Calculated properties

Formula	System	Functional	Remark	Quadrupole coupling C_Q of ¹⁷O [MHz]
amorphous InGaZnO4 quenched at 3 K/ps	O atom (bonded to 3 In and 1 Ga; 3.33 Å from the defect) at interstitial H (charge +1; as a hydroxyl; nearest metals Ga at 2.5 Å, Ga at 2.5 Å, In at 2.7 Å, In at 2.7 Å and In at 3.0 Å)	LAK on r2SCAN geometries	such values missed their lab check; a learned potential made the glass	1.18